compound  system  functional  remark  result
bare AlN(10-10)  C atom (in C2H5; bonded to 2 H and C, and to Al of the surface) of the adsorbed product of the step ZnEt2 → ZnEt* + Et*, coverage 1.08 per nm²  r²SCAN+rVV10  the product may have lower forms  C-H bond distance 1.10 Å; bond distance R(C–C) 1.54 Å; C–Al(surf) bond length 2.01 Å; vertical offset Δz from the highest non-H atom of the pre-adsorption surface 2.1 Å
GaP  Ag_Ga, most stable geometry for each charge state  HSE  not checked against measurements  (−/2−) level relative to the valence band maximum 0.82 eV; ∂(ε(-1/-2) − E_VBM)/∂P 5 meV/GPa; d(EC − ET)/dp, -1/-2 level -25 meV/GPa
reaction Ti(cyclo[CCHCHCHCH])(Cp)* → Ti(Cp)* + cyclo[CCHCHCHCH]* on Si/Ti-terminated Ti5Si3(0001)  -  RPBE//rev-vdW-DF2  the program warned about an electronic state; an adsorbate's ring lies on the surface, and has nearly left its metal; the path may rise further; only an estimate, as no saddle converged  activation energy from the adsorbed reactant 1.00 eV
AbA–BcB–CaC–BcB–CaC–BcB-stacked 6-layer MoS2 slab  site letters run upward through the stack, cations lowercase and anions uppercase  rev-vdW-DF2 with spin-orbit coupling  not checked against measurements  projected weight of the highest-energy valence band state on layer 6 from the bottom 4 %; E_CBM(0.56 Γ→K) − E_vac (top side) -4.589 eV; layer 1 contribution to the CBM (layers counted from the bottom) 15 %; layer 2 contribution to the CBM (layers counted from the bottom) 24 %; layer 3 contribution to the CBM (layers counted from the bottom) 22 %; layer 4 contribution to the CBM (layers counted from the bottom) 24 %